Simulation summary

Task: estimate the r²SCAN molecular dynamics result for the recoil ejection of SiCl3 from the surface of Si(100)-(2×1), with one H on each dimer atom, then modified (added HCl: 3.4 per nm²) (kick along the outward normal to the group SiCl3 as a whole, which has 1 Si-Si bond to the surface and whose Si lies 1.19 Å below the highest atom, 1.18 nm² cell at 0 K, one trajectory after a recoil of 4.373 eV).
Answer: increase in potential energy at t = 20.59 fs 0.51 eV, increase in potential energy at t = 44.79 fs 1.31 eV, increase in potential energy at t = 73.39 fs 2.33 eV, increase in potential energy at t = 112.99 fs 3.37 eV and increase in potential energy at t = 189.99 fs 3.25 eV